First-principles data

Task: estimate the r²SCAN+rVV10 result for a Se substitutional on As in ordered AlSb0.75As0.25 [P-43m] (ordered phase of the alloy).
Answer: Bader charge on Se for defect charge state q = +1 -1.56 e

Task: estimate the r2SCAN result for a Se substitutional on N in hexagonal InN.
Answer: Bader charge on Se for defect charge state q = +1 -0.93 e